DFT results

## CoCaSi (P4/nmm), manganese substitutional on cobalt, 1 in every 8 substituted
r2SCAN results
lattice parameter a: 3.963 Å
c lattice constant: 6.992 Å
average bond length at the dopant site (4 nearest neighbors): 2.284 Å
per-atom volume change ΔV/V_0: -4.389 %

## BaLaTe2 (R-3m)
MACE-MPA-0 (machine-learned potential) results
atomic volume: 38.1 Å³/atom

## AgP2F12, arsenic substitutional on phosphorus in a sheet, 1 in every 6 substituted
LDA results
remark: doubtful: the average over energy may be far from the value at the Fermi level itself, and can even change the other way
average DOS within approximately ±0.4 eV of the Fermi level: 0.218 states/eV per atom

## Zr3SiO8 (I-42m), neutral missing zirconium atom (4-fold site), 24-atom host supercell
HSE06 results
calculated largest eigenvalue gap in the neighborhood of the Fermi level: 2.744 eV
calculated ε(lowest unoccupied) − ε(highest occupied): 2.226 eV
total magnetization of the cell: 4 μ_B
largest on-site spin moment: 0.706 μ_B